First-principles data

According to DFT (PBEsol), a sheet of SnPtSe4 has an ionization potential of 5.45 eV.

At the DFT-LDA level, Mn2CoNi (space group P4/mmm) shows an electronic DOS in a window of about ±0.2 eV centered on the Fermi energy of 0.674 states/eV per atom, a degree of spin polarisation around E_F of 46.96 % and a maximum spin magnetic moment on a single atom of 3.446 Bohr magnetons.